## HfGe$_{2}$NbO$_{8}$ [C222, orthorhombic]
DFT-PBE results
distance from oxygen to the furthest atom in its first coordination sphere: 2.132 Å

## HfTi$_{2}$VO$_{8}$ [Pmmm, orthorhombic], under uniaxial strain of -2% in the [001] direction
DFT-PBEsol results
distance from oxygen to the furthest atom in its first coordination sphere: 2.037 Å
⟨ε$_{⊥}$⟩: 0.277 %

## W$_{3}$MoO$_{12}$ [Amm2, orthorhombic]
DFT-r2SCAN results
distance from oxygen to the furthest atom in its first coordination sphere: 1.901 Å

## HZO [Pc, monoclinic], -0.5% equibiaxial strain in (001)
DFT-PBEsol results
distance from oxygen to the furthest atom in its first coordination sphere: 2.245 Å
out-of-plane strain ε$_{⊥}$ for the (001) orientation: 0.332 %

## CdSn5O6 [Pmm2], -3% biaxial strain in the (001) plane
PBE+D3(BJ) results
distance from oxygen to the furthest atom in its first coordination sphere: 2.687 Å
out-of-plane strain ε$_{⊥}$ for the (001) orientation: 1.376 %

## GeSi$_{2}$O$_{6}$ [C2, monoclinic], +0.5% equibiaxial strain in (010)
DFT-PBE results
remark: doubtful
distance from oxygen to the furthest atom in its first coordination sphere: 1.770 Å

## GeHfO$_{4}$ [P2$_{1}$/m, monoclinic], under uniaxial strain of -1.5% in the [100] direction
DFT-PBEsol results
distance from oxygen to the furthest atom in its first coordination sphere: 2.125 Å
⟨ε$_{⊥}$⟩: 0.087 %

## CuMnO2 [P-1], at 3 GPa
DFT-r2SCAN results
distance from oxygen to the furthest atom in its first coordination sphere: 1.932 Å
relative volume change: -2.483 %

## zinc pyroarsenate [C2/m, monoclinic], +0.5% equibiaxial strain in (100)
DFT-PBE results
distance from oxygen to the furthest atom in its first coordination sphere: 1.746 Å
out-of-plane strain ε$_{⊥}$ for the (100) orientation: -0.522 %

## La$_{3}$NbO$_{7}$ [Cmcm, orthorhombic], under uniaxial strain of -2.4% in the [100] direction
DFT-r2SCAN results
distance from oxygen to the furthest atom in its first coordination sphere: 2.429 Å
⟨ε$_{⊥}$⟩: 0.953 %

## Pb$_{2}$HfTiO$_{6}$ [Pmm2, orthorhombic], -1% equibiaxial strain in (001)
DFT-PBE results
distance from oxygen to the furthest atom in its first coordination sphere: 2.089 Å
out-of-plane strain ε$_{⊥}$ for the (001) orientation: 2.219 %

## TaNb2VO10 [Pm], at 12 GPa
DFT-PBEsol results
distance from oxygen to the furthest atom in its first coordination sphere: 2.151 Å
relative volume change: -5.886 %

## thortveitite-type lutetium pyrosilicate, under uniaxial strain of -2.4% in the [100] direction
DFT-PBEsol results
distance from oxygen to the furthest atom in its first coordination sphere: 1.644 Å
⟨ε$_{⊥}$⟩: 0.872 %

## Sn2ZrTiO6 [Pmm2], +1.5% uniaxial strain along [010]
DFT-r2SCAN results
distance from oxygen to the furthest atom in its first coordination sphere: 2.144 Å
⟨ε$_{⊥}$⟩: -0.643 %

## HfWO5 [Pm], -1% biaxial strain in the (001) plane
DFT-PBEsol results
distance from oxygen to the furthest atom in its first coordination sphere: 2.128 Å
out-of-plane strain ε$_{⊥}$ for the (001) orientation: 0.447 %

## GeSiO4 [Cmmm], +1% uniaxial strain along [001]
DFT-PBEsol results
distance from oxygen to the furthest atom in its first coordination sphere: 1.921 Å
⟨ε$_{⊥}$⟩: -0.321 %